Computed values

| crystal | symmetry | functional | remark | result |
|---|---|---|---|---|
| Se1 Te2 Zr1 | P2_1/m | r²SCAN+D3(BJ)-ATM | - | computed electronic band gap 0.00 eV |
| L12 MnZn3 | Pm-3m | DFT (LDA) | not the ground state | total magnetic moment per atom 0.42 μB per atom |